paraelectric LiTaO3: calculated and measured properties

Lattice constant c: experiment: 13.763 Å (trigonal) | calculated: DFT-HSE06 13.69 Å; DFT-r2SCAN 13.7 Å; DFT-PBEsol 13.67 Å; DFT-PBE 13.81 Å
Lattice constant a: experiment: 5.22 Å (trigonal) | calculated: DFT-PBEsol 5.183 Å; DFT-PBE 5.224 Å; DFT-r2SCAN 5.187 Å; DFT-HSE06 5.173 Å; DFT (LDA) 5.109 Å